Simulation summary

* monoclinic As5Ge7 (C2/m, no. 12): DFT-r2SCAN magnetic moment 0.00 μB per atom
* orthorhombic Ac2GaN2 (Cmcm, no. 63): DFT-r2SCAN magnetic moment 0.00 μB per atom
* orthorhombic NiO3Sr2 (Immm, no. 71): r²SCAN+rVV10 magnetic moment 0.00 μB per atom
* tetragonal CFSc2 (I4_1/amd, no. 141): DFT-PBEsol magnetic moment 0.00 μB per atom